Ba₂GaSbO₆ [Fm-3m, no. 225] was studied in DD-r²SCANH with spin-orbit coupling, where its DD-r2SCANH minimum direct gap minus fundamental gap equals 0.00 eV.